First-principles data

At the LDA against the same mixture relaxed again level, Cu2Ta4O11 (C2/c) (compare: mixture) shows an energy in LDA above the mixture of its competing phases of 24 meV per atom.
According to LDA against the same mixture relaxed again, the magnesium hafnium nitride MgHf3N4 (Pm-3m) (compare: mixture) has an energy in LDA above the mixture of its competing phases of -21 meV per atom.
At the LDA against the same mixture relaxed again level, Bi2Fe4O9 (Pbam) (compare: mixture) shows an energy in LDA above the mixture of its competing phases of 62 meV per atom.
According to LDA against the same mixture relaxed again, the barium magnesium germanide BaMg6Ge2 (P4/mmm) (compare: mixture) has an energy in LDA above the mixture of its competing phases of 32 meV per atom.
At the LDA against the same mixture relaxed again level, the hafnium tantalum nitride Hf4TaN4 (I4/m) (compare: mixture) shows an energy in LDA above the mixture of its competing phases of 46 meV per atom.
According to LDA against the same mixture relaxed again, the zirconium nickel silicide Zr2Ni2Si3 (Cmcm) (compare: mixture) has an energy in LDA above the mixture of its competing phases of 45 meV per atom.
According to LDA against the same mixture relaxed again, Ag2CuSbTe4 (I-42m) (compare: mixture) has an energy in LDA above the mixture of its competing phases of 91 meV per atom.
According to LDA against the same mixture relaxed again, Zr6CoAs2 (P-62m) (compare: mixture) has an energy in LDA above the mixture of its competing phases of -36 meV per atom.
At the LDA against the same mixture relaxed again level, the lithium magnesium palladium antimonide LiMgPdSb (F-43m) (compare: mixture) shows an energy in LDA above the mixture of its competing phases of 55 meV per atom.
At the LDA against the same mixture relaxed again level, the scandium antimonide Sc5Sb2 (Cmcm) (compare: mixture) shows an energy in LDA above the mixture of its competing phases of 17 meV per atom.
At the LDA against the same mixture relaxed again level, Sc6GeS5 (C2/m) (compare: mixture) shows an energy in LDA above the mixture of its competing phases of 9 meV per atom.
At the LDA against the same mixture relaxed again level, the iron copper germanide Fe2CuGe2 (Pmma) (compare: mixture) shows an energy in LDA above the mixture of its competing phases of -142 meV per atom.